Computed values

formula  space group  case  functional  remark  result  experimental value
HfO2  P42/nmc  (100) surface, 5.4 Å film  DFT-PBE  -  electron affinity 2.22 eV  HfO2 (phase not stated): electron affinity = 2.5 eV
MoReSe4  Cm  -  rev-vdW-DF2  -  volume 20.3 Å³ per atom  -
tetragonal ordered Cu$_{2}$Sb$_{0.5}$As$_{0.5}$  P4mm  point defect P$_{\mathrm{As}}$, (001)-oriented, in-plane biaxial strain of +2.25%, 1 of 4 sites doped  DFT-PBE  -  density of states within about 0.4 eV of the Fermi level 0.327 states/eV per atom  -
hexagonal ordered W$_{0.25}$Mo$_{0.75}$Te$_{2}$  P$\bar{6}$m2  point defect Sb$_{\mathrm{Te}}$ (site 2 of 4), 1 out of 24  rev-vdW-DF2  doubtful: it includes the strain energy of another functional's geometry  substitution energy 1.09 eV  -